First-principles data

At the r²SCAN, for the best-conducting or the mean polarisation level, Mg3TiC (P4/mmm) shows an energy of the lowest plasmon for the best-conducting or the mean polarisation of 11.43 eV. According to r²SCAN+rVV10, for the best-conducting or the mean polarisation, Nb3S4 (P63/m, no. 176) (remark: above a zero of ε1 at 0.86 eV that is too damped to count) has an energy of the lowest plasmon for the best-conducting or the mean polarisation of 22.01 eV. At the r²SCAN+rVV10, for the best-conducting or the mean polarisation level, pyrite-type platinum dibismuthide (Pa-3, no. 205) shows an energy of the lowest plasmon for the best-conducting or the mean polarisation of 14.52 eV. According to PBEsol, for the best-conducting or the mean polarisation, BaCd5 (P6/mmm, no. 191) (wavelength: 250, thickness: 10) has an energy of the lowest plasmon for the best-conducting or the mean polarisation of 7.83 eV.